A neutral Sb-on-Zr antisite (site 1 of 2) in Zr3Pt4Sb4 (space group I-42m) (33-atom cell, from the pure elements) was studied in PET-OMat-S (machine-learned potential), where its defect formation enthalpy ΔHf equals 2.47 eV.
a molybdenum diarsenide(010) slab (space group C2/m) (9.8 Å film) was studied in r2SCAN, where its work function φ equals 4.69 eV.